initially bare Rh(111), after adsorbing 8.0 N per nm², 0.75 nm² cell; r²SCAN+rVV10 (remark: r2SCAN+rVV10's magnetism here may be an artefact); mean net atomic charge (Bader) before modification, surface Rh that gains 1 added N neighbours: -0.05 e; mean net atomic charge (Bader) after modification, surface Rh with 1 added N neighbours: 0.23 e; starting mean length of the surviving Rh–Rh back bonds at surface Rh to which 1 added N will be bonded: 2.668 Å; ⟨d(Rh–Rh)⟩ of the intact back bonds after modification for surface Rh bonded to 1 of the added N atoms: 2.680 Å
4H-SiC(000-1) surface with every top-layer C capped by one H, after 1.0 H per nm² are exchanged for Cl, 0.98 nm² cell; r²SCAN+rVV10 (remark: on the hexagonally stacked one of this polytype's two terraces); mean net atomic charge (Bader) before modification, surface C that gains 1 added Cl neighbours: -2.19 e; mean net atomic charge (Bader) after modification, surface C with 1 added Cl neighbours: -1.93 e; average backbond length to Si before the modification for surface C bound to 1 of the added Cl (intact backbonds only): 1.873 Å; average length of the unbroken C–Si back bonds after surface modification, for surface C atoms with 1 added Cl attached: 1.888 Å